[rVV10] WNb2TaS8 in R3m: DOS within ~0.4 eV of E_F = 0.539 states/eV per atom
[SOGGA] HfNbCN in P3m1: DOS within ~0.4 eV of E_F = 0.324 states/eV per atom
[DFT (PBEsol)] CuPdTe4 in P2/m, Se atom occupying a Te lattice site (next to 1 Cu and 2 Pd), site fraction 1/32 (remark: doubtful: this method may have relaxed the cell to another structure than the given one): DOS within ~0.4 eV of E_F = 0.558 states/eV per atom
[HSE06 hybrid DFT] Zr6CuBi2 in P-62m, Pb substituting for Bi, 16.7% Pb: DOS within ~0.4 eV of E_F = 0.617 states/eV per atom
[HISS] SnGa3Cu4La2 in C222, Au atom occupying a Ga lattice site (5-fold site), site fraction 1/9: DOS within ~0.4 eV of E_F = 0.394 states/eV per atom
[BLYP] Pd8Si2S in P-1, neutral Si-site vacancy, supercell of 33 atoms: DOS within ~0.4 eV of E_F = 0.457 states/eV per atom
[r2SCAN meta-GGA] Mn2YGe2 in I4/mmm, neutral Y antisite on the Mn site, supercell of 25 atoms: DOS within ~0.4 eV of E_F = 0.526 states/eV per atom, spin polarization near the Fermi level = -38.43 %, net μ_spin per cell = 31.2 μ_B, largest atomic spin magnetic moment = 3.656 μ_B
[DFT (PBEsol)] Al5IrCo4 in C2/m: DOS within ~0.4 eV of E_F = 0.472 states/eV per atom
[DFT (PBEsol)] Cu3Sr2O5 in Cmmm: DOS within ~0.4 eV of E_F = 0.265 states/eV per atom
[DFT-LDA] Bi2Te3-type In2Te3 in R-3m, Ru substituting for In, 1 in 14: DOS within ~0.4 eV of E_F = 0.364 states/eV per atom
[WC] Cu5Ag4Co3 in P3m1: DOS within ~0.4 eV of E_F = 0.590 states/eV per atom, spin polarization near the Fermi level = -46.79 %, largest atomic spin magnetic moment = 1.726 μ_B
[AM05] Mn3Hf2Ge in R-3m, neutral Hf-site vacancy, supercell of 24 atoms: DOS within ~0.4 eV of E_F = 1.262 states/eV per atom, net μ_spin per cell = 0.001 μ_B, largest atomic spin magnetic moment = 0.002 μ_B